amorphous multicomponent oxide with In, Ga and Zn cations in a mole ratio of 5:1:6, O atom (bonded to 3 In and 1 Zn; 3.99 Å from the defect) at interstitial H (charge -1; as H on metal; nearest metals In at 1.9 Å, In at 1.9 Å, In at 2.8 Å, Zn at 3.0 Å and Zn at 3.2 Å) / HSE06 on r2SCAN geometries (remark: such values missed their lab check; a learned potential made the glass; usually not the lowest form at this charge) / ¹⁷O C_Q -1.84 MHz
Hf(OiPr)4 adsorbed on TiN(111), with a full layer of O in the places of the next N, coverage 0.68 per nm², intact / r2SCAN+rVV10 (remark: an idealized termination; at best metastable, as a reacted form is lower in r2SCAN+rVV10; a bond of the surface opens) / shortest Hf_ads–O_surf bond distance 2.60 angstrom / shortest O_ads–Ti_surf bond distance 1.89 angstrom / largest Hf-O bond length change, adsorbed minus free molecule 0.225 angstrom / largest C-O bond length change, adsorbed minus free molecule 0.071 angstrom / largest change in C-C bond length on adsorption -0.010 angstrom
Mo (Im-3m), solute Mn on the (110) surface, unreconstructed, with the step along [1-11], on the vicinal (5 4 -1) surface with terraces 11.5 Å wide, one Mn per 8.1 Å of step, with Mn in place of a step-edge Mo atom / DFT (PBEsol) / vertical distance above the unrelaxed step edge -0.23 angstrom / lateral offset from the unrelaxed step edge toward the lower terrace -0.13 angstrom / minimum Mn-Mo distance 2.48 angstrom
O<sub>2</sub> group replacing one Se atom in a suspended 1T-HfSe<sub>2</sub> monolayer / r2SCAN+rVV10 (remark: depends on the cell's size; the same atoms are lower as another defect; a lower bound, as the guest's own compounds aren't counted; not checked against measurements) / neutral defect formation energy (Hf-rich, O from O<sub>2</sub> gas) -6.74 eV / neutral defect formation energy (Se-rich, O from O<sub>2</sub> gas) -4.53 eV